* amorphous InGaZnO4, O atom (neighbours Ga at 2.05 Å (which has 6 O), Zn at 2.05 Å (5 O), Ga at 2.09 Å (4 O), In at 2.15 Å (5 O); 2.85 Å from the defect) at an O vacancy (charge 0; the missing O was bonded to 2 Ga and 1 Zn; nearest metals Ga at 1.6 Å, Zn at 1.6 Å, Ga at 1.7 Å, Zn at 3.1 Å and In at 3.3 Å), convolved with a 1 eV broadening function, energies calibrated on the observed peak of ZnO: r2SCAN with half a core hole (remark: not checked against measurements; a learned potential made the glass) X-ray absorption cross-section σ at O K-edge peak 1 of 4 1.11 Mb, peak absorption cross section at the oxygen K edge (2nd peak out of 4) 0.96 Mb, O K-edge XAS peak height (absolute cross section, 3rd of 4 peaks) 0.81 Mb, photoabsorption cross-section σ at O K-edge peak 4 of 4 0.48 Mb